Formula; Symmetry; Method; Result
Mo3Sb7; Im-3m; PBEsol + spin-orbit coupling; high-energy cut-off of the phonon spectrum 31 meV
ordered Mg₀.₇₅Zn₀.₂₅Te; P4̄3m; r²SCAN+rVV10 and r²SCAN; "longitudinal e_max 0.12 C m⁻²; maximum longitudinal piezoelectric strain constant 2.9 pC/N; largest piezoelectric shear constant d 4.9 pC/N; hydrostatic piezoelectric strain coefficient (magnitude) 0.0 pC/N; maximum longitudinal piezoelectric voltage coefficient 40.1 mV m/N; maximum thickness-mode electromechanical coupling coefficient k_t² 0.3 %"